First-principles data

We ran r²SCAN+rVV10 with HSE06 band edges on a La$_2$SiO$_5$(010) (P2$_1$/c)/Zn$_2$V$_2$O$_7$(021) (C2/m) heterostructure and found that its valence-band edge of La$_2$SiO$_5$ above that of Zn$_2$V$_2$O$_7$ is 0.60 eV and its conduction-band edge of La$_2$SiO$_5$ above that of Zn$_2$V$_2$O$_7$ is 3.39 eV. We ran r²SCAN+rVV10 on an As(0001) (R-3m)/SrTiO$_3$(100) (Pm-3m) junction and found that its minimum distance across the interface d$_{min}$ is 3.02 Å and its interface dipole is -0.12 eV.